According to PET-OMat-S (machine-learned potential), Sb substituting for Si (site 3 of 4) in SnSi2N4 (Pm) (1 in 8) has a substitution energy of 5.74 eV.
According to MACE-MPA-0 (machine-learned potential), O at the B position in AlB2-type ScB2 (1-in-16 replacement) has a substitution energy of -0.68 eV.
According to PBEsol, W at the Hf position in hafnium zirconium niobium nitride (HfZrNbN3) (No. 187) (1-in-8 replacement) has a substitution energy of 3.15 eV.
At the PBEsol level, Br substituting for Te (site 1 of 2) in Cu2CdGeSTe3 (Cm) (1 in 12) shows a substitution energy of 0.00 eV.
At the AM05 level, S substituting for N in HfTiN (P3m1) (1 in 9) (remark: doubtful: it includes the strain energy of another functional's geometry) shows a substitution energy of 1.41 eV.
According to PBEsol, Sn substituting for Ga (next to 3 N) in GaAlNAs (Cm) (1 in 9) has a substitution energy of 1.10 eV.
According to PBEsol, Cu at the Al position in intermetallic WAl12 (No. 204) (1-in-48 replacement) (remark: doubtful) has a substitution energy of 0.45 eV.
According to r2SCAN+rVV10, Ta at the Ni position in nickel boride (Ni2B) (No. 140) (1-in-16 replacement) has a substitution energy of 0.17 eV.
According to LDA, Sb at the Se position (site 4 of 4) in titanium tin platinum selenide (TiSnPt2Se8) (No. 2) (1-in-16 replacement) (remark: doubtful: it includes the strain energy of another functional's geometry) has a substitution energy of 1.10 eV.
According to PET-OMat-S (machine-learned potential), P substituting for Te (site 1 of 6) in MgCd3Hg2Te6 (P1) (1 in 12) has a substitution energy of 1.29 eV.
At the r2SCAN+rVV10 level, Ni at the Si position in Ba3SiO5 (No. 140) (1-in-4 replacement) shows a substitution energy of 8.38 eV.
According to PBEsol, C at the N position (next to 3 Mo and 3 Ru) in molybdenum chromium ruthenium nitride (Mo2CrRuN4) (No. 164) (1-in-16 replacement) has a substitution energy of 0.17 eV.
At the r2SCAN level, Si at the Al position in intermetallic Pt2CuAl (No. 123) (1-in-8 replacement) shows a substitution energy of 1.28 eV.
At the HSE06 level, S at the Te position in Ba2GeTe2F2 (No. 115) (1-in-8 replacement) (remark: doubtful: it includes the strain energy of another functional's geometry) shows a substitution energy of -0.14 eV.
At the SCAN+rVV10 level, As at the P position in SnZn2SiP4 (No. 82) (1-in-16 replacement) (remark: doubtful: it includes the strain energy of another functional's geometry) shows a substitution energy of 0.23 eV.
At the PBEsol level, In at the Ge position in strontium platinum aluminum germanide (Sr2Pt3Al4Ge) (No. 115) (1-in-4 replacement) (remark: doubtful) shows a substitution energy of 0.38 eV.
At the SOGGA level, Nb substituting for Cu in spinel GeCu2O4 (I41/amd) (1 in 8) (remark: doubtful: it includes the strain energy of another functional's geometry) shows a substitution energy of -4.90 eV.
At the rev-vdW-DF2 level, As at the S position in Zn4S2SeTe (No. 115) (1-in-8 replacement) (remark: doubtful: it includes the strain energy of another functional's geometry) shows a substitution energy of 2.15 eV.
At the PBEsol level, Hf at the Cd position in Cd2GeAs4 (No. 62) (1-in-8 replacement) (remark: doubtful) shows a substitution energy of -0.11 eV.
According to OFR2, Zn at the Al position in yttrium iridium aluminum silicide (YIrAl4Si2) (No. 123) (1-in-16 replacement) (remark: doubtful: it includes the strain energy of another functional's geometry) has a substitution energy of 0.31 eV.
At the PBEsol level, S at the Cl position in LuH2O2Cl (No. 62) (1-in-8 replacement) shows a substitution energy of 2.91 eV.
According to SevenNet-0 (machine-learned potential), Be at the Cd position in wurtzite CdTe (No. 186) (1-in-18 replacement) has a substitution energy of 0.43 eV.
According to rVV10, Zn at the Te position in hexagonal GaTe (1-in-16 replacement) has a substitution energy of 1.92 eV.
According to PBEsol, Pb at the Sc position (site 3 of 4) in scandium gallium aluminum nitride (Sc4GaAl2N7) (No. 8) (1-in-12 replacement) has a substitution energy of 7.85 eV.
At the HSE06 level, Br at the S position (site 3 of 3) in ZnCd5S5Se (No. 146) (1-in-10 replacement) (remark: doubtful: it includes the strain energy of another functional's geometry) shows a substitution energy of 1.21 eV.
According to TM, Sb substituting for Se in a sheet of WMoS3Se (1 in 6) (remark: doubtful: it includes the strain energy of another functional's geometry) has a substitution energy of 2.10 eV.
At the HSE06 level, Au substituting for Fe in Cs4FeO3 (P-1) (1 in 4) shows a substitution energy of 2.81 eV.
At the r2SCAN+SOC level, Sn at the Sb position in Sc4SbTe3 (No. 65) (1-in-4 replacement) (remark: doubtful: it includes the strain energy of another functional's geometry) shows a substitution energy of 0.66 eV.
At the LDA level, I at the Se position (5-fold site) in ZrKSe2F (No. 11) (1-in-16 replacement) (remark: doubtful: it includes the strain energy of another functional's geometry) shows a substitution energy of -0.25 eV.
According to r2SCAN+SOC, Re at the In position in TiAl3-type InPd3 (1-in-8 replacement) has a substitution energy of 2.98 eV.
At the optB86b-vdW level, In at the Bi position in intermetallic YbAgBi (No. 186) (1-in-12 replacement) (remark: doubtful: it includes the strain energy of another functional's geometry) shows a substitution energy of 0.67 eV.
At the vdW-DF-cx level, Pb at the Si position in SiSTe (No. 2) (1-in-12 replacement) (remark: doubtful: it includes the strain energy of another functional's geometry) shows a substitution energy of 0.88 eV.